La2NiRhO6 in C2/m; r2SCAN+U; D(E_F) 0.079 per eV per atom
NaEuP2S6 in P-1; r²SCAN; D(E_F) 0.55 per eV per atom
Co1 Ni5 Rh4 in C2/m, No. 12; r²SCAN; D(E_F) 0.87 per eV per atom
Dy4FeGa12 in Im-3m; r²SCAN; D(E_F) 0.25 per eV per atom